First-principles data

Within PBEsol, antimony replacing selenium (next to 1 Cd and 3 Hg) in Hg2Cd2Se3Te (space group P3m1, #156) (substituted fraction x = 1/12) is found to have a substitution energy of 1.4 eV. Tungsten replacing tin in CZTSe (space group I-42m, #121) (substituted fraction x = 1/4) was studied in PBEsol (remark: doubtful), where its substitution energy equals 2.1 eV. Phosphorus replacing nitrogen (4-fold site) in TaBa5N4F2 (space group Cm, #8) (substituted fraction x = 1/12) was studied in HSE06, where its substitution energy equals -0.1 eV. Within r2SCAN, Mg substituting for Ag in Pt3Ag (space group P-6m2) (1 in 9) is found to have a substitution energy of -1.7 eV. Bismuth replacing tellurium (site 4 of 4) in Pb7SSe2Te4 (space group P1, #1) (substituted fraction x = 1/8) was studied in LDA, where its substitution energy equals 1.3 eV. Within PET-MAD-S 1.6 (machine-learned potential), Zr substituting for Mo in alpha-MoB2 (space group P6/mmm) (1 in 18) is found to have a substitution energy of -2.6 eV. Within GAM, selenium replacing sulfur (site 3 of 3) in AlLa3MgS7 (space group P63, #173) (substituted fraction x = 1/14) (remark: doubtful: it includes the strain energy of another functional's geometry) is found to have a substitution energy of 0.5 eV. Be substituting for Cr in TiCr2 (space group Fd-3m) (1 in 16) was studied in r2SCAN, where its substitution energy equals 0.4 eV.